First-principles data

LAK + Landauer transport run on Σ29 (730)[001] symmetric tilt grain boundary in bcc W (remark: the same calculation in r2SCAN missed its lab check) finished: area-normalized resistance = 2.07 fΩ m², mean electron reflection probability = 61.0 %, specific Landauer conductance (per unit area) = 0.2949 ×10¹⁵ S/m²
LAK + Landauer transport run on (22-41)[1-100] STGB in hcp Ru (remark: the same calculation in r2SCAN missed its lab check) finished: area-normalized resistance = 0.450 fΩ m², mean electron reflection probability = 40.5 %, specific Landauer conductance (per unit area) = 0.8997 ×10¹⁵ S/m²